{"compound": "β-Si3N4(0001) slab capped with 6.0 OH/nm² and 6.0 NH/nm²", "system": "etch step (*N)2(*NH)Si(OH) + HF(g) + HF(g) → (*N)(*NH)SiF(OH) + *NH + HF(g) (HF breaking the Si-N back bond (to *N), with a second HF as the proton's relay), lateral cell size: 1.50 nm²", "method": "r2SCAN+rVV10", "remark": "the saddle may be that of another motion; the surface is metastable, as it has a lower form", "barrier ZPE correction (referenced to the adsorbed initial state) [eV]": 0.04, "zero-point correction to the barrier measured from the separated reactants [eV]": 0.19}
{"compound": "α-cristobalite SiO2(101) with single silanols (one OH per surface Si) at 4.9 per nm²", "system": "reaction O-Ge(OEt)3* + Sb(SiMe3)3 → O-Ge(OEt)2(Sb(SiMe3)2)* + SiMe3(OEt) (ligand swap with a co-reactant; following O-H* + Ge(OEt)4 → O-Ge(OEt)3* + EtOH; the grafted Ge is bonded to one O of the surface), 1.63 nm² simulation cell", "method": "r2SCAN+rVV10", "zero-point vibrational contribution to the activation energy out of the adsorbed precursor state [eV]": -0.03, "difference in zero-point energy between the transition state and the separated reactants [eV]": -0.04, "ZPE correction to the adsorption energy of the unreacted adsorbed state [eV]": 0.00, "ΔZPE of reaction (separated reactants → separated products) [eV]": 0.01}